Computed values

HSE06 + spin-orbit coupling run on KB₃H₈ (potassium octahydridotriborate) (space group P2₁/m, No. 11), conduction electrons finished: Seebeck coefficient at 600 K (doping 1e+18 per cm³) = -731 μV/K, Seebeck coefficient at 600 K (doping 1e+19 per cm³) = -533 μV/K, Seebeck coefficient at 600 K (doping 1e+20 per cm³) = -337 μV/K, Seebeck coefficient at 600 K (doping 1e+21 per cm³) = -155 μV/K